compound & symmetry & functional & result \\
\hline
AlO2H & Pmn2_1, no. 31 & r2SCAN & pressure coefficient of the mean refractive index -0.01 10⁻³ per GPa; max. stress optical coefficient (SOC) 1.82 per TPa; highest AO figure of merit for longitudinal acoustic waves 0.18 10⁻¹⁵ s³/kg; maximum n⁷p²/(ρv) for Brillouin scattering 14.0 10⁻⁹ m² s/kg \\
YBa2Cl7 & P2_1/c, no. 14 & r2SCAN+rVV10 & pressure coefficient of the mean refractive index 16.49 10⁻³ per GPa; max. stress optical coefficient (SOC) 3.18 per TPa; highest AO figure of merit for longitudinal acoustic waves 10.6 10⁻¹⁵ s³/kg; maximum n⁷p²/(ρv) for Brillouin scattering 237.5 10⁻⁹ m² s/kg \\
NaAsH2 & C2, no. 5 & r2SCAN+rVV10 & pressure coefficient of the mean refractive index 42.37 10⁻³ per GPa; max. stress optical coefficient (SOC) 50.25 per TPa; highest AO figure of merit for longitudinal acoustic waves 107.89 10⁻¹⁵ s³/kg; maximum n⁷p²/(ρv) for Brillouin scattering 1090 10⁻⁹ m² s/kg \\
LaLiOTe & P4/nmm, no. 129 & r2SCAN & pressure coefficient of the mean refractive index 7.56 10⁻³ per GPa; max. stress optical coefficient (SOC) 4.2 per TPa; highest AO figure of merit for longitudinal acoustic waves 4.60 10⁻¹⁵ s³/kg; maximum n⁷p²/(ρv) for Brillouin scattering 152.3 10⁻⁹ m² s/kg \\
Ca2MgN2 & Pbcn & r2SCAN & pressure coefficient of the mean refractive index -5.29 10⁻³ per GPa; max. stress optical coefficient (SOC) 4.96 per TPa; highest AO figure of merit for longitudinal acoustic waves 1.98 10⁻¹⁵ s³/kg; maximum n⁷p²/(ρv) for Brillouin scattering 228.8 10⁻⁹ m² s/kg \\
epsilon-ZnO2H2 & - & r2SCAN+rVV10 & pressure coefficient of the mean refractive index 7.12 10⁻³ per GPa; max. stress optical coefficient (SOC) 13.5 per TPa; highest AO figure of merit for longitudinal acoustic waves 3.38 10⁻¹⁵ s³/kg; maximum n⁷p²/(ρv) for Brillouin scattering 103.6 10⁻⁹ m² s/kg \\
RbHI2 & C2/m, no. 12 & r2SCAN+rVV10 & pressure coefficient of the mean refractive index 81.23 10⁻³ per GPa; max. stress optical coefficient (SOC) 87 per TPa; highest AO figure of merit for longitudinal acoustic waves 179.18 10⁻¹⁵ s³/kg; maximum n⁷p²/(ρv) for Brillouin scattering 1600.3 10⁻⁹ m² s/kg \\
cubic CsPbBr3 & Pm-3m & r2SCAN+rVV10 & pressure coefficient of the mean refractive index 46.34 10⁻³ per GPa; max. stress optical coefficient (SOC) 68.24 per TPa; highest AO figure of merit for longitudinal acoustic waves 101.4 10⁻¹⁵ s³/kg \\
Ti2CaSrO6 & Ama2, no. 40 & r2SCAN+rVV10 & pressure coefficient of the mean refractive index 7.95 10⁻³ per GPa; max. stress optical coefficient (SOC) 22.4 per TPa; highest AO figure of merit for longitudinal acoustic waves 55.2 10⁻¹⁵ s³/kg; maximum n⁷p²/(ρv) for Brillouin scattering 576.7 10⁻⁹ m² s/kg \\
vacancy-ordered double perovskite PdRb2Br6 & - & r2SCAN+rVV10 & pressure coefficient of the mean refractive index 107.65 10⁻³ per GPa; max. stress optical coefficient (SOC) 91.9 per TPa; highest AO figure of merit for longitudinal acoustic waves 508.8 10⁻¹⁵ s³/kg; maximum n⁷p²/(ρv) for Brillouin scattering 2367.9 10⁻⁹ m² s/kg \\
Ba2NH & R-3m, no. 166 & r2SCAN+rVV10 & pressure coefficient of the mean refractive index 34.28 10⁻³ per GPa; max. stress optical coefficient (SOC) 65.02 per TPa; highest AO figure of merit for longitudinal acoustic waves 72.6 10⁻¹⁵ s³/kg; maximum n⁷p²/(ρv) for Brillouin scattering 2804.1 10⁻⁹ m² s/kg \\
SrHI & P4/nmm & r2SCAN & pressure coefficient of the mean refractive index 89.18 10⁻³ per GPa; max. stress optical coefficient (SOC) 73.64 per TPa; highest AO figure of merit for longitudinal acoustic waves 473 10⁻¹⁵ s³/kg \\
RbClF & I4/mmm & r2SCAN+rVV10 & pressure coefficient of the mean refractive index 17.69 10⁻³ per GPa; max. stress optical coefficient (SOC) 33.7 per TPa; highest AO figure of merit for longitudinal acoustic waves 16.32 10⁻¹⁵ s³/kg \\
Mo3WNa4O14 & P1, no. 1 & r2SCAN+rVV10 & pressure coefficient of the mean refractive index 16.93 10⁻³ per GPa; max. stress optical coefficient (SOC) 40.4 per TPa; highest AO figure of merit for longitudinal acoustic waves 65.35 10⁻¹⁵ s³/kg; maximum n⁷p²/(ρv) for Brillouin scattering 1403.1 10⁻⁹ m² s/kg \\
alpha-Cs3Sb2Cl9 & P-3m1 & r2SCAN+rVV10 & pressure coefficient of the mean refractive index 60.73 10⁻³ per GPa; max. stress optical coefficient (SOC) 8.32 per TPa; highest AO figure of merit for longitudinal acoustic waves 59 10⁻¹⁵ s³/kg; maximum n⁷p²/(ρv) for Brillouin scattering 750.5 10⁻⁹ m² s/kg \\
InLiGeS4 & I-4, no. 82 & r2SCAN+rVV10 & pressure coefficient of the mean refractive index 22.36 10⁻³ per GPa; max. stress optical coefficient (SOC) 62.7 per TPa; highest AO figure of merit for longitudinal acoustic waves 22.01 10⁻¹⁵ s³/kg; maximum n⁷p²/(ρv) for Brillouin scattering 641 10⁻⁹ m² s/kg \\